Simulation summary

With r2SCAN meta-GGA, we obtain for the Mn-Cu-In compound MnCu5In2 (space group P4/mmm) a shortest Cu–Cu distance of 2.63 Å, a Cu–In nearest-neighbor distance of 2.63 Å and a Mn–Cu nearest-neighbor distance of 2.67 Å.

With r2SCAN+U, we obtain for the cesium manganese fluoride Cs3MnF6 (space group I4/mmm) an average Bader volume per Cs atom of 35.5 Å³, an average Bader volume per Mn atom of 7.5 Å³ and an average Bader volume per F atom of 16.4 Å³.